Computed values

According to optB88-vdW//rev-vdW-DF2, the BCl adsorbate on Rh(111) (remark: the same calculation in rev-vdW-DF2 missed its lab check) has a formation energy (against BH3(g), HCl(g) and H2(g)) of -2.76 eV. According to a collision-limit estimate on ωB97M-V//PBE0-D3(BJ), the gas-phase reaction BHBr2 → BBr2 + H (remark: not checked against measurements) has a log10 of an upper bound on the high-pressure rate constant in s⁻¹ (200 °C) of -31.7, a log10 of an upper bound on the high-pressure rate constant in s⁻¹ (300 °C) of -23.2 and a log10 of an upper bound on the high-pressure rate constant in s⁻¹ (400 °C) of -17.3. At the scalar-relativistic MP2 level, a free pair of neutral nitrogen and tellurium atoms (lowest electronic state found, relative to the separate atoms) (remark: not checked against measurements) shows an interaction energy (0.45 Å apart) of 1035.6 eV, an interaction energy (0.5 Å apart) of 769.0 eV, an interaction energy (0.6 Å apart) of 436.7 eV, an interaction energy (0.7 Å apart) of 260.4 eV, an interaction energy (0.8 Å apart) of 162.7 eV and an interaction energy (0.9 Å apart) of 104.2 eV. According to r2SCAN on r2SCAN+rVV10 geometries, an O atom (in a molecule with no bond to the surface; bonded to C and Si; one of 3 alike) of intact adsorbed SiPh(OMe)3 on amorphous SiO2 with 4.1 Si-CH3 per nm² (coverage 0.69 per nm²) (remark: one small patch, and a learned potential made the glass) has a Bader charge of O (ground state) of -1.38 e, a Bader charge of O (with the core hole, counting its charge) of -0.77 e, an adsorbate's gain of Bader electrons with the core hole (which overstates the charge transfer) of 0.05 and a range of the initial-state O 1s shifts over the like atoms (highest less lowest) of 0.11 eV. At the optB88-vdW//r2SCAN+rVV10 level, the reaction O-H* + Ru(tmm)(CO)3 → O-Ru(CO)3(tmm·H)* (Ru(tmm)(CO)3 = tricarbonyl(trimethylenemethane)ruthenium) at a full inhibitor layer of acetic acid (bound by AcOH + OH* → C2H3O2* + H2O; 5.4 per nm²) on amorphous Al2O3 with 7.2 OH per nm² (1.11 nm² cell) (remark: not checked against measurements; a surface atom is drawn up, over an unknown barrier; from a constrained structure, not a true saddle; one patch of a glass that a learned potential made; the reference layer relaxed to a lower form; the slab has a lower form) shows a transition-state energy (relative to the separated reactants) of 3.28 eV, an activation barrier (from the adsorbed state) of 3.98 eV and a shift of the transition-state energy by the inhibitor (inhibited less uninhibited surface, each at its best site) of 2.90 eV. At the DFT-r2SCAN level, F on O's site in amorphous InGaZnO4 (at an O site originally bonded to Ga at 1.83 Å, Zn at 1.93 Å, Zn at 1.96 Å) (remark: a learned potential made the glass; not checked against measurements; one site in one model) shows a reaction energy of filling the O vacancy (negative if favourable) (from ½F2, charge 0 when empty and +1 when filled, Fermi level at the conduction band minimum) of -4.44 eV and a reaction energy of filling the O vacancy (negative if favourable) (from ½F2, charge +2 when empty and +1 when filled, Fermi level at the conduction band minimum) of -3.47 eV. According to one-shot HSE06 on r2SCAN+rVV10 orbitals and geometries, a free-standing ($\bar{1}$11) slab of monoclinic (P21/c) HfO$_2$ with 5 cation layers (with 1 H2O taken up on each face per 44 Å² cell) (remark: this method missed its lab check; sensitive to the arrangement of H; the k-mesh can miss a band edge) has an ionisation energy (from the bulk band edge, mean of both faces) of 7.19 eV. At the r2SCAN+rVV10 level, the removal of one surface atom as CH2(g) on clean C(100)-(2×1) surface of diamond, with symmetric dimers, after uptake of 7.9 H atoms/nm² (1.01 nm² cell) (remark: not checked against measurements; an upper bound; r2SCAN+rVV10's magnetism here may be an artefact) shows a removal energy (at the easiest site found, with any ligands taken from the surface) of 10.04 eV. At the ωB97X-D3(BJ) level, gaseous GaMeEt⁺ (singlet, cation of: ethyl(methyl)gallium) shows a shortest Ga-C distance (center to ligand) of 1.908 Å, a longest Ga-C distance (center to ligand) of 1.919 Å and a C-Ga-C angle of 179 degrees. At the binary-encounter-Bethe (BEB) theory on Hartree-Fock orbitals with an ωB97M-V threshold level, gaseous Sb(NMe2) (name: (dimethylamido)antimony) (remark: not checked against measurements; a ground state's spin is unsure) shows a total electron-impact ionization cross section at 8 eV of 0.215 Å², a total electron-impact ionization cross section at 10 eV of 0.903 Å², a total electron-impact ionization cross section at 12 eV of 1.82 Å², a total electron-impact ionization cross section at 15 eV of 3.27 Å², a total electron-impact ionization cross section at 20 eV of 5.95 Å² and a total electron-impact ionization cross section at 30 eV of 9.63 Å². At the r2SCAN+rVV10//rev-vdW-DF2 level, the elementary step CH$_3$NC(CH$_3$)N* + * → CH$_3$NC(CH$_2$)N* + H* on RuAl(100) with Al termination (remark: not checked against measurements; the program warned about an electronic state) shows a reaction energy (each species adsorbed separately) of 0.01 eV. According to dielectric-dependent r2SCAN hybrid on r2SCAN geometries, Ti_Si at the 90° Shockley partial in silicon (Si) (space group Fd$\bar{3}$m) (Burgers vector 1/6⟨112⟩, line along ⟨110⟩, glide plane (111), core structure: glide set, with the double-period reconstruction, one defect per 15.4 Å of line) (remark: the same calculation in r2SCAN missed its lab check) has a binding energy to the dislocation (positive if they attract, charge 0) of 0.98 eV.